Computed values

Formula; Symmetry; Method; Remark; Mixing enthalpy with respect to Pmmm PtHg4Cu3 and Pmmm PtAg4Cu3 [meV atom⁻¹]
PtAg2Hg2Cu3; Pmmm; SevenNet-0 (machine-learned potential); doubtful: the cell and its end members may not have kept one structure; -24.44